DFT results

Calculations on the reaction Hf(NEtMe)4 → C12H31HfN4* + H* (by C-H scission; Hf(NEtMe)4 = tetrakis(ethylmethylamido)hafnium) at a full inhibitor layer of ethanol (bound by EtOH → C2H5O* + ½ H2; 6.7 per nm²) on bare W(110) (1.48 nm² cell, gas at 10 Pa) with transition-state theory on rev-vdW-DF2//r2SCAN+rVV10 (remark: not checked against measurements; an unconfirmed saddle; assumes that the H is carried off; the inhibitors move aside, over an unknown barrier; with estimated vibrations) yield a log10 of the net rate per site in s⁻¹, ignoring competing reactions (150 °C) of -30.0, a log10 of the net rate per site in s⁻¹, ignoring competing reactions (250 °C) of -25.6 and a log10 of the net rate per site in s⁻¹, ignoring competing reactions (350 °C) of -22.7. With transition-state theory on HSE06-D3(BJ)//r2SCAN+rVV10, we obtain for the reaction C2H7ClNSi* + H* → C2H8ClNSi at a full inhibitor layer of dichlorodimethylsilane (bound by SiMe2Cl2 + H* → SiC2H6Cl* + HCl; 2.6 per nm²) on amorphous Si3N4 with 4.3 NH2 and 4.3 NH per 100 Å² of surface (surface cell area 1.16 nm²) (remark: r2SCAN+rVV10 missed its lab check on layers' densities and losses; its edge-sharing tetrahedra may be unusually reactive; one patch of a glass that a learned potential made; the adsorbed product is no minimum; the loss may only thin the layer; the products lie above the transition state; the slab has a lower form) a log10 of the net rate per site in s⁻¹, ignoring competing reactions (150 °C) of -23.8, a log10 of the net rate per site in s⁻¹, ignoring competing reactions (250 °C) of -15.6, a log10 of the net rate per site in s⁻¹, ignoring competing reactions (350 °C) of -10.1 and a log10 of the net rate per site in s⁻¹, ignoring competing reactions (450 °C) of -6.1. With transition-state theory on ωB97M-V//r2SCAN+rVV10, we obtain for the reaction O-[C2H5]* + MoO2Cl2 → O-MoOCl2(O[C2H5])* at a full inhibitor layer of iodoethane (bound by EtI + H* → C2H5* + HI; 4.5 per nm²), less one molecule per cell, on amorphous Al2O3 with 7.2 OH per nm² (1.11 nm² cell, gas at 10 Pa) (remark: not checked against measurements; one patch of a glass that a learned potential made; the slab has a lower form; with estimated vibrations) a log10 of the net rate per site in s⁻¹, ignoring competing reactions (250 °C) of -16.5, a log10 of the net rate per site in s⁻¹, ignoring competing reactions (400 °C) of -13.0 and a log10 of the net rate per site in s⁻¹, ignoring competing reactions (550 °C) of -10.8. With transition-state theory on rev-vdW-DF2//r2SCAN+rVV10, we obtain for the reaction Mo(C6H6)(C6H6·H)* + H2 → MoH(C6H6)* + C6H6·H2 on amorphous SiO2 with 4.1 OH per nm², carrying the product of O-H* + Mo(C6H6)2 → O-Mo(C6H6)(C6H6·H)* (1.45 nm² cell, gas at 10 Pa) (remark: not checked against measurements; a lower path may exist; one patch of a glass that a learned potential made; the precursor's own reaction is doubtful; the saddle covers only part of the step; the slab has a lower form) a log10 of the net rate per site in s⁻¹, ignoring competing reactions (150 °C) of -12.7, a log10 of the net rate per site in s⁻¹, ignoring competing reactions (250 °C) of -8.8, a log10 of the net rate per site in s⁻¹, ignoring competing reactions (350 °C) of -6.2 and a log10 of the net rate per site in s⁻¹, ignoring competing reactions (450 °C) of -4.4. With transition-state theory on r2SCAN+rVV10, we obtain for the reaction Ru(tmm)(CO)3 → Ru(tmm)(CO)2* + CO (Ru(tmm)(CO)3 = tricarbonyl(trimethylenemethane)ruthenium) at a full inhibitor layer of bis(dimethylamino)dimethylsilane (bound by SiMe2(NMe2)2 + H* → SiC4H12N* + C2H7N; 2.3 per nm²), less one molecule per cell, on hydroxylated monoclinic ZrO2(-111), with 4.5 bridging OH per nm² (1.33 nm² cell, gas at 10 Pa) (remark: not checked against measurements; an unconfirmed saddle; with estimated vibrations) a log10 of the net rate per site in s⁻¹, ignoring competing reactions (150 °C) of -7.7, a log10 of the net rate per site in s⁻¹, ignoring competing reactions (250 °C) of -6.3 and a log10 of the net rate per site in s⁻¹, ignoring competing reactions (350 °C) of -5.3. Calculations on the reaction Ru(dmbd)(CO)3 → Ru(dmbd)(CO)2* + CO* (Ru(dmbd)(CO)3 = tricarbonyl(2,3-dimethylbutadiene)ruthenium) at a full inhibitor layer of ethanol (bound by EtOH → C2H5O* + ½ H2; 5.7 per nm²), less one molecule per cell, on bare Ru(0001) (1.57 nm² cell, gas at 10 Pa) with transition-state theory on optB88-vdW//r2SCAN+rVV10 (remark: not checked against measurements; from a constrained structure, not a true saddle; the inhibitors move aside, over an unknown barrier; the rate leaves out the wait in a deeper state, so may be far too fast; the top may be a constrained point on the way into the layer; with estimated vibrations) yield a log10 of the net rate per site in s⁻¹, ignoring competing reactions (150 °C) of -17.8, a log10 of the net rate per site in s⁻¹, ignoring competing reactions (250 °C) of -14.9 and a log10 of the net rate per site in s⁻¹, ignoring competing reactions (350 °C) of -12.8. Calculations on the reaction Hf(NMe2)4 → Hf(NMe2)3* + NMe2* (Hf(NMe2)4 = tetrakis(dimethylamido)hafnium) at a full inhibitor layer of (dimethylamino)trimethylsilane (bound by SiMe3(NMe2) → SiC5H14N* + ½ H2; 2.0 per nm²) on clean Mo(110) surface (at a gas pressure of 10 Pa, in a 1.54 nm² simulation cell) with transition-state theory on optB88-vdW//r2SCAN+rVV10 (remark: not checked against measurements; the inhibitors move aside, over an unknown barrier; the product can fall back, so it assumes a further step that takes 1 s; with estimated vibrations) yield a log10 of the net rate per site in s⁻¹, ignoring competing reactions (150 °C) of -23.5, a log10 of the net rate per site in s⁻¹, ignoring competing reactions (250 °C) of -22.7 and a log10 of the net rate per site in s⁻¹, ignoring competing reactions (350 °C) of -22.1. With transition-state theory on optB88-vdW//r2SCAN+rVV10, we obtain for the reaction Ru(EtCp)2 → C14H17Ru* + H* (by C-H scission; Ru(EtCp)2 = bis(ethylcyclopentadienyl)ruthenium) at a full inhibitor layer of pyrrole (bound by pyrrole → C4H4N* + ½ H2; 4.0 per nm²), less one molecule per cell, on bare Cu(111) (1.48 nm² cell, gas at 10 Pa) (remark: not checked against measurements; assumes that the H is carried off; with estimated vibrations) a log10 of the net rate per site in s⁻¹, ignoring competing reactions (150 °C) of -6.7, a log10 of the net rate per site in s⁻¹, ignoring competing reactions (250 °C) of -5.4 and a log10 of the net rate per site in s⁻¹, ignoring competing reactions (350 °C) of -4.6. With transition-state theory on HSE06-D3(BJ)//r2SCAN+rVV10, we obtain for the reaction Si-H* + aniline → Si-NHPh* + H2 on Si(100)-(2×1), with one NH2 and one H on each dimer, and every NH2 on the same side of the row (1.18 nm² cell, gas at 10 Pa) (remark: r2SCAN+rVV10 missed its lab check on sticking probabilities; with estimated vibrations) a log10 of the net rate per site in s⁻¹, ignoring competing reactions (150 °C) of -15.7, a log10 of the net rate per site in s⁻¹, ignoring competing reactions (250 °C) of -13.0, a log10 of the net rate per site in s⁻¹, ignoring competing reactions (350 °C) of -11.2 and a log10 of the net rate per site in s⁻¹, ignoring competing reactions (450 °C) of -9.8. With transition-state theory on optB88-vdW//r2SCAN+rVV10, we obtain for the reaction AsH3 → AsH2* + H* on Cl-terminated Si0.5Ge0.5(100)-(2×1) (one Cl per dimer atom) (at a gas pressure of 10 Pa, in a 1.22 nm² simulation cell) (remark: r2SCAN+rVV10 missed its lab check on sticking probabilities; one random arrangement of the alloy; the product can fall back, so it assumes a further step that takes 1 s; with estimated vibrations) a log10 of the net rate per site in s⁻¹, ignoring competing reactions (150 °C) of -15.9, a log10 of the net rate per site in s⁻¹, ignoring competing reactions (250 °C) of -15.0, a log10 of the net rate per site in s⁻¹, ignoring competing reactions (350 °C) of -14.7 and a log10 of the net rate per site in s⁻¹, ignoring competing reactions (450 °C) of -14.4. With transition-state theory on optB88-vdW//r2SCAN+rVV10, we obtain for the reaction MoO2Cl2 → MoO2Cl* + Cl* at a full inhibitor layer of trichloro(propyl)silane (bound by Si(nPr)Cl3 → SiC3H7Cl2* + Cl*; 1.7 per nm²), less one molecule per cell, on pristine TiN(100) (at a gas pressure of 10 Pa, in a 1.78 nm² simulation cell) (remark: not checked against measurements; its electronic state is in doubt; the product can fall back, so it assumes a further step that takes 1 s; with estimated vibrations) a log10 of the net rate per site in s⁻¹, ignoring competing reactions (250 °C) of -8.1, a log10 of the net rate per site in s⁻¹, ignoring competing reactions (400 °C) of -6.0 and a log10 of the net rate per site in s⁻¹, ignoring competing reactions (550 °C) of -4.7. Calculations on the reaction O-H* + HfCl4 → O-HfCl3* + HCl at a full inhibitor layer of acetylacetone (enol) (bound by Hacac + OH* → C5H7O2* + H2O; 3.3 per nm²) on amorphous HfO2 with 6.7 OH per nm² (1.19 nm² cell, gas at 10 Pa) with transition-state theory on HSE06-D3(BJ)//r2SCAN+rVV10 (remark: not checked against measurements; from a constrained structure, not a true saddle; one patch of a glass that a learned potential made; the top may be a constrained point on the way into the layer; with estimated vibrations) yield a log10 of the net rate per site in s⁻¹, ignoring competing reactions (150 °C) of -0.6, a log10 of the net rate per site in s⁻¹, ignoring competing reactions (250 °C) of -0.8 and a log10 of the net rate per site in s⁻¹, ignoring competing reactions (350 °C) of -0.9. Calculations on the reaction Ge-H* + GeH4 → Ge-GeH3* + H2 on Ge(100) (2×1) reconstructed surface with every dimer atom capped by one H (at a gas pressure of 10 Pa, in a 1.28 nm² simulation cell) with transition-state theory on r2SCAN+rVV10 (remark: this method missed its lab check on sticking probabilities; other bonds change too) yield a log10 of the net rate per site in s⁻¹, ignoring competing reactions (150 °C) of -17.7, a log10 of the net rate per site in s⁻¹, ignoring competing reactions (250 °C) of -13.9, a log10 of the net rate per site in s⁻¹, ignoring competing reactions (350 °C) of -11.3 and a log10 of the net rate per site in s⁻¹, ignoring competing reactions (450 °C) of -9.4.